formula; method; remark; result
Pnma Ni3B(001) on R-3m MgCN2(01-12); r2SCAN+rVV10; this method failed a lab check: work of separation; work of separation 1.22 J/m²
R-3m CdCl2(0001) on P63/mmc InGaO3(0001); r2SCAN+rVV10; -; "work of separation 0.199 J/m²; shortest distance across 3.17 Å; interface dipole -0.139 eV"